* Y3As2P [P-3m1], (0001) surface, ending in half a plane of Y over As, Y and P: r2SCAN workfunction 1.90 eV
* strontium vanadate fluorapatite (Sr5V3O12F), La substitutional on Sr (La_Sr), site 4f at 1/3 2/3 0.0: HSE06 (remark: further charges may be stable) transition level ε(+/0) measured from the VBM 4.93 eV, transition level ε(+/0) measured down from the CBM 0.73 eV
* titanium niobium boride (TiNb3B4) [Pmm2], (1 0 0) surface, top layer Nb2B2, then TiNbB2 and, on the other side, top layer TiNbB2, then Nb2B2: r2SCAN average surface energy 3.26 J/m², average tensile surface stress (τ11 + τ22)/2 3.6 N/m
* garnet Y3Al5O12, interstitial C diffusion, q = +4: HSE06 (remark: this method missed its lab check) migration barrier in all three dimensions 2.07 eV
* MoSi2-type FeAl2 [I4/mmm], (001) surface, ending in Al over Fe: r2SCAN perpendicular relaxation of the outermost aluminum atoms away from the slab's central plane 0.04 Å
* Zn3BeTe4 [P-43m], (110) surface, ending in Te over 2 Zn, from the bulk band edges: HSE06 ionisation energy 5.60 eV
* MgZn2S3 [Imm2], Eu on Zn's site: HSE06 transition level ε(+/0) measured from the VBM 0.92 eV, transition level ε(+/0) measured down from the CBM 2.77 eV
* CuMg(SeO4)2 [P21/c], (1 0 -2) surface, top layer O, then a half layer of Cu and O: r2SCAN E − E_VBM of occupied surface states 0.18 eV, lowest empty surface level below the bottom of the conduction band 0.21 eV, half the trace of the surface stress tensor (tensile positive) 0.4 N/m
* LaCuOSe [P4/nmm], (1 0 2) surface, top layer CuO, then Se, from the bulk band edges: r2SCAN electron affinity 2.07 eV
* orthorhombic GeS2, As substitutional on Ge (As_Ge), site 8a at 0 0 0: HSE06 transition level ε(+/0) measured from the VBM 1.74 eV, transition level ε(+/0) measured down from the CBM 1.78 eV, transition level ε(0/−) measured from the VBM 2.06 eV, transition level ε(0/−) measured down from the CBM 1.47 eV
* BaB2Se6 [Cmce], P substitutional on Se (P_Se), site 16g at 0.21 0.19 0.59, in the growth that favours it most: r²SCAN with HSE06 band edges defect formation energy at the valence band maximum (q = +1) 1.12 eV, defect formation energy at the valence band maximum (q = 0) 1.86 eV, defect formation energy at the valence band maximum (q = -1) 3.00 eV
* KTe3O6F [R-3], (0001) surface, ending in K over 3 O, from the bulk band edges: r2SCAN ionisation energy 5.00 eV